Within r2SCAN ΔSCF on r2SCAN+rVV10 geometries, a surface Si atom (bonded to 3 Si, and to Si of the adsorbate; level with the adsorbate-free surface's top heavy atom) beside the adsorbed product of the step Si-H* + Si(nPr)Cl3 → Si-Si(nPr)Cl2* + HCl on Si(100)-(2×1), with one H on each dimer atom (coverage 0.85 per nm²) (remark: its lab check passed, but had no case like this; the product may have lower forms) is found to have a Si 2p3/2 BE (vs. E_vac of the adsorbate-free surface, one-point calibration to experiment) of 103.99 eV, a binding energy offset of the silicon 2p3/2 photoemission peak from the substrate's own peak of 0.14 eV, an initial-state contribution to the substrate-referenced silicon 2p3/2 binding-energy shift of 0.03 eV and a final-state term of ΔEB(Si 2p3/2) relative to the substrate peak of 0.11 eV.